Computed values

| compound | symmetry | method | remark | result |
|---|---|---|---|---|
| Nb₂Ir₂GaSb | I4̄2d | r2SCAN | - | principal EFG component Vzz at the Nb site -2.63 ×10²¹ V/m²; (Vxx − Vyy)/Vzz at the Nb site 0.93; magnitude of e²qQ/h at the Nb site 20.4 MHz; position of the highest-frequency peak in the niobium NQR spectrum 3.15 MHz; principal EFG component Vzz at the Ga site -0.73 ×10²¹ V/m²; (Vxx − Vyy)/Vzz at the Ga site 0.00 |
| La₂Rh₆SnB | R3̄m | r2SCAN | - | Sn 5s PDOS per atom integrated over occupied states 1.3; Sn 5s-band center vs. EF (occupied states) -8.06 eV; Sn 5p PDOS per atom integrated over occupied states 2.7; Sn 5p-band center vs. EF (occupied states) -3.01 eV; B 2p PDOS per atom integrated over occupied states 2.3; B 2p-band center vs. EF (occupied states) -4.56 eV |
| Ba₂AlF₇ | C2/c | r2SCAN | - | V/N 15.9 Å³/atom |
| CaAuGaAl | C2/m | r2SCAN | - | minimum gold–aluminum bond distance d_min 2.63 Å; minimum gallium–aluminum bond distance d_min 2.67 Å; minimum calcium–gold bond distance d_min 2.98 Å |
| ordered Rb₀.₄K₀.₆F | C2/m | r2SCAN | - | electron mass parallel to the b-axis 0.52 m_e; electron effective mass perpendicular to that direction 0.57 m_e |
| C₁₈H₂₀CuN₂O₁₀S₂ | P1̄ | r²SCAN+rVV10 | - | minimum copper–oxygen bond distance d_min 1.92 Å |
| Y₅Pt₂Bi | I4/mcm | r2SCAN | - | minimum yttrium–platinum bond distance d_min 2.94 Å; minimum yttrium–bismuth bond distance d_min 3.35 Å |
| LaAg₃Sn₂ | C2/m | r2SCAN | - | bulk resistivity times mean free path along the axis where the product is largest 43.4 ×10⁻¹⁶ Ω m² |
| Lu₃ScO₆ | R3̄ | r2SCAN | - | E(VB) − E(VB−1) 0.00 eV |
| Ba₂Al₂S₅ | C2/c | r²SCAN+rVV10 | - | minimum aluminum–sulfur bond distance d_min 2.18 Å; minimum barium–sulfur bond distance d_min 3.09 Å |
| SrNiZn | C2/m | r2SCAN | - | heat of formation -0.14 eV/atom |
| La₇NiRh₄ | Cm | r2SCAN | metallic, and in good metals electrons carry most of the heat | Pugh's ductility index (B/G) 3.84; speed of sound (longitudinal) 3.23 km s⁻¹; transverse acoustic velocity 1.42 km s⁻¹; average sound speed v_avg 1.60 km s⁻¹; θD 158 K; κL,min 0.37 W m⁻¹ K⁻¹ |
| AgZnAl | Imm2 | r2SCAN | - | incompressibility 95 GPa |
| Co2Rh | C2/m | r2SCAN | - | theoretical energy gap 0.00 eV |
| ordered Ba₀.₈Sr₀.₂FeO₃ | P4/mmm | HSE06 | - | largest absolute integrated magnetization in any Fe atomic sphere 3.69 μB |
| neodymium aluminate | R3̄c | r2SCAN | - | density of states effective mass for electrons 1.6 m_e; NC (300 K) 4.9e+19 cm⁻³; energy difference between the first and second conduction bands 0.00 eV; mh* 1.9 m_e; valence-band density-of-states effective mass 5.5 m_e; 300 K effective density of valence-band states NV 3.3e+20 cm⁻³ |
| AuP2O6 | C2/c | r²SCAN shifted to the HSE06 gap | - | theoretical absorption threshold measured from the band-gap energy 0.10 eV; photon energy at which the direct absorption coefficient reaches 10 μm⁻¹ 2.73 eV; absorption coefficient at 589 nm from direct transitions 0.00 per μm; theoretical maximum power conversion efficiency of a 0.5 μm thick solar cell from direct absorption 1.6 % |
| ScWB₃ | Cmcm | r2SCAN | - | density of states at the Fermi energy including spin-orbit interaction 0.16 per eV per atom; cohesive energy including spin-orbit coupling 6.76 eV/atom |
| CoIr₅ | C2/m | r2SCAN | - | density of states at the Fermi level 0.89 per eV per atom |
| NiSbAs | Pmn2₁ | r2SCAN | - | minimum nickel–arsenic bond distance d_min 2.36 Å; minimum nickel–antimony bond distance d_min 2.55 Å |
| Rb₂YAcSe₄ | P2/m | r²SCAN+SOC | - | SOC-induced valence-band spin splitting 0.00 meV; valence-band spin-splitting constant 0.00 eV Å; spin splitting of the conduction band 0.00 meV; spin-splitting strength α in the conduction band 0.00 eV Å |
| C₁₀H₁₀O₄ | P2₁/c | r²SCAN+rVV10 | - | minimum carbon–hydrogen bond distance d_min 1.08 Å; minimum carbon–oxygen bond distance d_min 1.21 Å; shortest C–C distance 1.39 Å |
| Ti3TlN | Pm-3m | r2SCAN | With all its spins parallel, the crystal lies 14 meV per spin above this order in r2SCAN, which is far more than in the model. So its spins don't follow the model, and none of these values can be relied on | average on-site plus induced spin moment μs per Ti 0.69 μB |
| WMn₂P₁₂ | C2/c | r2SCAN | - | stiffness matrix element C11 299 GPa; stiffness matrix element C12 71.0 GPa; stiffness matrix element C13 82.6 GPa; stiffness matrix element C22 367 GPa; stiffness matrix element C23 47.8 GPa; stiffness matrix element C33 326 GPa |